Computed values

| crystal | space group | system | method | remark | result |
|---|---|---|---|---|---|
| ordered Hf0.5Zr0.5O2 | No. 7 | carbon-tungsten pair (C_O–W_Hf), orthorhombic (polar), (001) planes occupied alternately by Hf and Zr, defect charge -2, O site with CN = 4, C1 local symmetry | RPBE at r2SCAN's lattice | - | bond length C-W (at the defect) 1.880 Å |
| unmodified cobalt (0001) | - | ordered monolayer of the thiol C11H22S (R-SH → RS* + ½ H2, R = undec-10-enyl), 3.81 molecules per square nanometre, with 1 in the computational cell | rev-vdW-DF2 | not checked against measurements | reaction energy per molecule (from the uncoated surface and the gas, negative if favourable) -2.55 eV; reaction energy per area (from the uncoated surface and the gas, negative if favourable) -9.7 eV/nm²; work function of the uncoated surface 5.22 eV |
| an extra Sn atom in amorphous ZrO2 | - | charge +4, Fermi level at mid-gap, mean over cells' lowest sites | DD-PBE0 on r2SCAN geometries | not checked against measurements; a learned potential made the glass | solution energy (against a free Sn atom) -3.92 eV |
| α-cristobalite SiO2(101) with 4.9 single silanols per nm² | - | reaction O-Ge(OEt)3* + Se(SiMe3)2 → O-Ge(OEt)2(Se(SiMe3))* + SiMe3(OEt) (ligand swap with a co-reactant; following O-H* + Ge(OEt)4 → O-Ge(OEt)3* + EtOH; the grafted Ge is bonded to one O of the surface), 1.63 nm² cell | r2SCAN+rVV10 | - | highest occupied level of the slab (before the step, relative to vacuum) -7.24 eV; lowest unoccupied level of the slab (before the step, relative to vacuum) -1.27 eV; change in the cell's outward dipole (at the transition state, from the surface before the step) 0.33 e Å |